First-principles data

rev-vdW-DF2+SOC run on VCuAl, (001) film, about 8 Å thick, with Mn for the outermost Cu finished: vacuum work function = 4.02 eV
HISS run on (11-20) Ba2RhNi surface (R3m), 8.5 Å thick film finished: vacuum work function = 2.43 eV
r2SCAN run on Zr3MoAl2N2 (P3m1), (11-20) surface, 4.8 Å film finished: vacuum work function = 3.37 eV
PBEsol run on (110) Mg2Au3Bi surface (P4/mmm), 9.4 Å thick film finished: vacuum work function = 4.14 eV
HSE06 run on NbW, (111)-oriented slab, approx. thickness 7 Å, Mo instead of the outermost Nb finished: vacuum work function = 4.27 eV
BEEF-vdW run on (100) BaTiRhP2 surface (I-4m2), 5.9 Å thick film finished: vacuum work function = 3.97 eV
HSE06 run on (001) Ti2BN surface (Cmcm), 7.5 Å thick film finished: vacuum work function = 3.38 eV
optB88-vdW run on (100) LaZr2Ir2 surface (I4/mmm), 6.8 Å thick film finished: vacuum work function = 3.92 eV
LDA run on (100) ScRh2Si2 surface (I4/mmm), 5.9 Å thick film finished: vacuum work function = 4.45 eV
PBEsol run on TaNbW2 (Fm-3m), (110) surface, 9.1 Å film finished: vacuum work function = 4.78 eV
r²SCAN+D3(BJ) run on MnFeS2 (P-4m2), 2D form, 1L nanosheet (remark: doubtful) finished: vacuum work function = 5.34 eV
r2SCAN run on Au3InSb2 (I4/mmm), (100) surface, 7.9 Å film finished: vacuum work function = 4.70 eV
r2SCAN run on (010) La3Ga3Ge surface (Imm2), 4.4 Å thick film finished: vacuum work function = 3.07 eV
PBEsol run on (11-20) SrTiSn3 surface (P63/mmc), 10.4 Å thick film finished: vacuum work function = 4.14 eV
HSE06 run on La6RhCo2 (P-31m), (10-10) surface, 12.1 Å film finished: vacuum work function = 2.72 eV
PBEsol run on Ti2RhN (R-3m), (11-20) surface, 4.4 Å film finished: vacuum work function = 3.82 eV